Simulation summary

## interface between Ni(111) and CuAlO₂(011̄2)
r²SCAN+rVV10 results
spacing: 2.00 Å